Computed values

## CsBiMgSe₃ [P2₁/m]
r²SCAN shifted to the HSE06 gap + SOC results
refractive index n for 589 nm light polarised at 8° to the c axis: 2.82
n (λ = 589 nm, E nearly ⊥ bc): 3.44
RI at 589 nm (along b): 4.01

## La₆Si₂SbTe₃ [C2/m]
r²SCAN+rVV10 results
La 5d contribution to N(EF) in states per eV per La atom: 0.36
La 4f contribution to N(EF) in states per eV per La atom: 0.040
Si 3p contribution to N(EF) in states per eV per Si atom: 0.090
Sb 5s contribution to N(EF) in states per eV per Sb atom: 0.001
Sb 5p contribution to N(EF) in states per eV per Sb atom: 0.059
Te 5s contribution to N(EF) in states per eV per Te atom: 0.001